Calculated properties

Task: estimate the rev-vdW-DF2 result for WSiC2 [P3m1, No. 156] (P3m1 ordering, 12% unlike pairs).
Answer: DOS near EF (about ±0.4 eV) 0.339 states/eV per atom

Task: estimate the DFT-LDA result for HfTiTaN3 [P-3m1].
Answer: DOS near EF (about ±0.4 eV) 0.397 states/eV per atom

Q: What does DFT (PBEsol) give for cobalt nickel silicide (CoNi4Si10) [I4/mmm, No. 139] (uniaxial ε_[100] = -3%, ε⊥ = 0) (remark: doubtful)?
A: The DOS near EF (about ±0.4 eV) is 0.221 states/eV per atom.

Task: estimate the DFT (PBEsol) result for aluminum hafnium zirconium carbide (Al4HfZrC5) [R3m, No. 160] (biaxial ε∥ = +3%, (0001) plane).
Answer: DOS near EF (about ±0.4 eV) 0.169 states/eV per atom, energy relative to the unstrained structure 29.38 meV per atom and direction-averaged in-plane stress σip (positive for tension) 12.66 GPa

Task: estimate the DFT-LDA result for hafnium tungsten oxide (HfWO5) [Pmm2, No. 25] (external pressure of 8 GPa).
Answer: DOS near EF (about ±0.4 eV) 0.328 states/eV per atom

Task: estimate the rev-vdW-DF2 result for niobium aluminum telluride (Nb4AlTe8) [F-43m, No. 216] (biaxial ε∥ = +1.5%, (111) plane).
Answer: DOS near EF (about ±0.4 eV) 0.535 states/eV per atom

Q: What does DFT (PBE) give for hafnium niobium nitride (HfNb5N6) [C2/m, No. 12]?
A: The DOS near EF (about ±0.4 eV) is 0.371 states/eV per atom.

Task: estimate the optB88-vdW result for Mg2LaNi9 intermetallic [R-3m, No. 166] (biaxial ε∥ = +0.5%, (0001) plane).
Answer: DOS near EF (about ±0.4 eV) 1.001 states/eV per atom and largest local magnetic moment (spin contribution) 0.223 μB

Q: What does r2SCAN meta-GGA give for Ta3NbNi8 [P3m1]?
A: The DOS near EF (about ±0.4 eV) is 1.230 states/eV per atom.

Task: estimate the DFT-LDA result for ordered PtNi3Ge0.5Si3.5 [Pm, No. 6] (biaxial ε∥ = -2%, (001) plane).
Answer: DOS near EF (about ±0.4 eV) 0.327 states/eV per atom

In experiments on V2O3 (monoclinic, C2/c), the ordered moment is 1.2 μB (for V, neutron diffraction).
Q: What does TPSS give for V2O3 (vanadium(III) oxide) [Pnma, No. 62]?
A: The DOS near EF (about ±0.4 eV) is 0.530 states/eV per atom, the spin polarization ratio near the Fermi energy is 65.45 % and the largest local magnetic moment (spin contribution) is 1.668 μB.

Q: What does DFT-LDA give for TaNbW2S4Se4 [P-6m2]?
A: The DOS near EF (about ±0.4 eV) is 0.395 states/eV per atom.

Q: What does DFT (PBEsol) give for TaMo3S6Se2 [Pm, No. 6] (biaxial ε∥ = -1%, (001) plane) (remark: doubtful)?
A: The DOS near EF (about ±0.4 eV) is 0.265 states/eV per atom.

Task: estimate the DFT (PBE) result for WMo2N3 [C2/m] (C2/m order with 50% unlike pairs).
Answer: DOS near EF (about ±0.4 eV) 0.470 states/eV per atom

Task: estimate the DFT (PBEsol) result for Cu12As4S13 [I-43m, No. 217] (biaxial ε∥ = +2%, (001) plane).
Answer: DOS near EF (about ±0.4 eV) 0.340 states/eV per atom, energy relative to the unstrained structure 2.958 meV per atom and direction-averaged in-plane stress σip (positive for tension) 1.584 GPa

Q: What does DFT (PBE) give for manganese sulfide (Mn3S4) [Fd-3m, No. 227] (biaxial ε∥ = +2.4%, (111) plane)?
A: The DOS near EF (about ±0.4 eV) is 0.593 states/eV per atom, the spin polarization ratio near the Fermi energy is 62.22 % and the largest local magnetic moment (spin contribution) is 3.775 μB.